Simulation summary

Formula, Symmetry, System, Functional, Uniaxial stress σ (positive in tension) [GPa]
MnGe4Se2Te3, "I4mm, tetragonal", "uniaxial strain ∥ [001]: +2%, transverse dimensions constant", GGA-PBE, 1.167